Q: What does DFT-r2SCAN give for Al2CuRh2MnTi2 (space group P-4m2)?
A: The electric field gradient V_zz at Al is -0.77 ×10²¹ V/m², the (V_xx − V_yy)/V_zz at the Al site is 0.59, the absolute value of the nuclear quadrupole coupling constant of aluminum is 2.71 MHz and the highest Al NQR frequency is 0.769 MHz.